- ZrNiP2 in P4/nmm, r2SCAN structure: LAK ballistic conductance per unit area across the (001) plane 0.198 ×10¹⁵ S/m², ballistic conductance per unit area across the (100) plane 0.451 ×10¹⁵ S/m², ballistic conductance per unit area across the (110) plane 0.421 ×10¹⁵ S/m², ballistic conductance per unit area across the (101) plane 0.425 ×10¹⁵ S/m², ballistic conductance per unit area across the (111) plane 0.410 ×10¹⁵ S/m²
- PdLi2 in No. 191: HSE06 (remark: not checked against measurements; the lattice has imaginary phonons at 295 K in one or more functionals) ballistic conductance per unit area across the (0001) plane 0.823 ×10¹⁵ S/m², ballistic conductance per unit area across the (10-10) plane 0.435 ×10¹⁵ S/m², ballistic conductance per unit area across the (11-20) plane 0.419 ×10¹⁵ S/m², ballistic conductance per unit area across the (10-11) plane 0.716 ×10¹⁵ S/m², orientation-averaged ballistic conductance per unit area 0.594 ×10¹⁵ S/m²
- skutterudite NiP3, crystal structure from r2SCAN: HSE06 ballistic conductance per unit area across the (001) plane 0.327 ×10¹⁵ S/m², ballistic conductance per unit area across the (110) plane 0.351 ×10¹⁵ S/m², ballistic conductance per unit area across the (111) plane 0.357 ×10¹⁵ S/m²
- Hg3Y in No. 194, crystal structure from r2SCAN: HSE06 ballistic conductance per unit area across the (0001) plane 0.511 ×10¹⁵ S/m², ballistic conductance per unit area across the (10-10) plane 0.524 ×10¹⁵ S/m², ballistic conductance per unit area across the (11-20) plane 0.541 ×10¹⁵ S/m², ballistic conductance per unit area across the (10-11) plane 0.531 ×10¹⁵ S/m²
- hexagonal NbSi2, crystal structure from r2SCAN: LAK ballistic conductance per unit area across the (0001) plane 0.343 ×10¹⁵ S/m², ballistic conductance per unit area across the (10-10) plane 0.354 ×10¹⁵ S/m², ballistic conductance per unit area across the (11-20) plane 0.368 ×10¹⁵ S/m², ballistic conductance per unit area across the (10-11) plane 0.379 ×10¹⁵ S/m²
- Sn2Ag2Ba in No. 139, crystal structure from r2SCAN: LAK ballistic conductance per unit area across the (001) plane 0.520 ×10¹⁵ S/m², ballistic conductance per unit area across the (100) plane 0.416 ×10¹⁵ S/m², ballistic conductance per unit area across the (110) plane 0.410 ×10¹⁵ S/m², ballistic conductance per unit area across the (101) plane 0.435 ×10¹⁵ S/m², ballistic conductance per unit area across the (111) plane 0.420 ×10¹⁵ S/m²
- WGe2 in No. 62, DFT-r2SCAN optimised structure, b0 < a0 < c0: r2SCAN ballistic conductance per unit area across the (111) plane 0.113 ×10¹⁵ S/m²
- Pd5Ba2Ge4 in No. 64, r²SCAN geometry, c < a < b setting: HSE06 ballistic conductance per unit area across the (111) plane 0.296 ×10¹⁵ S/m²
- PbCdLi2 in No. 216, crystal structure from r2SCAN: LAK (remark: the lattice has imaginary phonons at 295 K in one or more functionals) ballistic conductance per unit area across the (001) plane 0.140 ×10¹⁵ S/m², ballistic conductance per unit area across the (110) plane 0.138 ×10¹⁵ S/m², ballistic conductance per unit area across the (111) plane 0.137 ×10¹⁵ S/m²
- GaAuZr in No. 187, crystal structure from r2SCAN: r2SCAN ballistic conductance per unit area across the (0001) plane 0.190 ×10¹⁵ S/m², ballistic conductance per unit area across the (10-10) plane 0.176 ×10¹⁵ S/m², ballistic conductance per unit area across the (11-20) plane 0.178 ×10¹⁵ S/m², ballistic conductance per unit area across the (10-11) plane 0.189 ×10¹⁵ S/m²
- Pt2ScSi in No. 63, r2SCAN-relaxed structure, a < c < b: r2SCAN ballistic conductance per unit area across the (001) plane 0.267 ×10¹⁵ S/m², ballistic conductance per unit area across the (100) plane 0.470 ×10¹⁵ S/m², ballistic conductance per unit area across the (010) plane 0.235 ×10¹⁵ S/m², ballistic conductance per unit area across the (110) plane 0.457 ×10¹⁵ S/m², ballistic conductance per unit area across the (101) plane 0.422 ×10¹⁵ S/m², ballistic conductance per unit area across the (011) plane 0.272 ×10¹⁵ S/m²
- RhLaAs in No. 109, crystal structure from r2SCAN: r2SCAN with spin–orbit coupling ballistic conductance per unit area across the (001) plane 0.254 ×10¹⁵ S/m², ballistic conductance per unit area across the (100) plane 0.334 ×10¹⁵ S/m², ballistic conductance per unit area across the (110) plane 0.390 ×10¹⁵ S/m², ballistic conductance per unit area across the (101) plane 0.340 ×10¹⁵ S/m², ballistic conductance per unit area across the (111) plane 0.389 ×10¹⁵ S/m²